DFT results

| formula | system | functional | remark | result |
|---|---|---|---|---|
| vitreous Al<sub>2</sub>O<sub>3</sub> | reaction Al-O + CH3OH → Al-OCH3 + H-O of one molecule with one Al-O bond, for one 1.91 Å bond chosen as representative, with 5 O around the Al under attack and 4 Al around the leaving O, at 91°, 92° and 156° to the bond | r²SCAN+rVV10 | this method missed its lab check on reaction energies; a learned potential made the glass; other bonds change too; the search is unsure in glasses with a metal; the attacked bond doesn't fully break; includes a lasting rearrangement of the glass | energy change on reaction, starting from the free gas and the gas-free glass (negative when favoured) 3.35 eV |
| *RuH(PF<sub>2</sub>)(PF<sub>3</sub>)<sub>2</sub> → *Ru(PF<sub>2</sub>)(PF<sub>3</sub>)<sub>2</sub> + *H over Ru(0001) | - | r²SCAN+rVV10//rev-vdW-DF2 | this method puts whole depositions too far uphill | surface reaction energy ΔE, each adsorbate in its own cell 0.05 eV |